Calculations on NaPd5Si2 (space group I4/mmm, tetragonal) with r2SCAN yield a formation enthalpy of -0.4 eV atom⁻¹.
With r2SCAN, we obtain for LaRh3Si2 (space group Imma, orthorhombic) a formation enthalpy of -1.1 eV atom⁻¹.
Calculations on Ba3Ca2Si2N6 (space group C2/c) with r2SCAN yield a formation enthalpy of -1.2 eV atom⁻¹.
Calculations on CrNbO4 (chromium niobate) (space group I41md, tetragonal) with r2SCAN yield a formation enthalpy of -2.7 eV atom⁻¹.